borophosphosilicate glass with three B and two P to 14 Si (modelled as Si28B6P4O75), reaction Si-O + NH3 → Si-NH2 + H-O of one molecule with one Si-O bond, at one 1.63 Å bond picked for a low transition state, with the attacked Si bonded to 4 O, and the leaving O to 1 P and 1 Si at an angle of 151° to the bond
functional: rev-vdW-DF2 on r2SCAN+rVV10 geometries
remark: not checked against measurements; the glass is a bond-switching model
encounter complex energy relative to the infinitely separated molecule and glass: -0.52 eV

amorphous phase of SrTiO3, reaction Sr-O + H2O → Sr-OH + H-O of one molecule with one Sr-O bond, for one 2.76 Å bond chosen for a low-energy transition state, attacked Sr bonded to 7 O, leaving O bonded to 2 Ti and 2 Sr at 93°, 95° and 135° to that bond
functional: rev-vdW-DF2 on r2SCAN+rVV10 geometries
remark: not checked against measurements; a learned potential made the glass; other bonds change too; the search is unsure in glasses with a metal
encounter complex energy relative to the infinitely separated molecule and glass: -0.80 eV

hydrogenated amorphous silicon nitride (SiN:H) with 20% H (modelled as Si44N62H26), reaction Si-N + NH3 → Si-NH2 + H-N of one molecule with one Si-N bond, at one 1.79 Å bond picked for a low transition state and for a low product, with the attacked Si bonded to 1 H and 3 N, and the leaving N to 1 H and 2 Si at angles of 109° and 136° to the bond
functional: rev-vdW-DF2 on r2SCAN+rVV10 geometries
remark: not checked against measurements; the glass is a bond-switching model; includes a lasting rearrangement of the glass
encounter complex energy relative to the infinitely separated molecule and glass: -0.42 eV

amorphous SiOCN network in which 11% of the atoms are hydrogen (simulation cell Si40O40N18C10H14), reaction Si-C + HF → Si-F + H-C of one molecule with one Si-C bond, one bond chosen as representative, 1.84 Å long, coordination 1 O + 3 C at the attacked Si and 2 H + 2 Si at the leaving C, angles to the bond at that C 105°, 109°, 114°
functional: r2SCAN on r2SCAN+rVV10 geometries
remark: not checked against measurements; the glass is a bond-switching model
encounter complex energy relative to the infinitely separated molecule and glass: 0.69 eV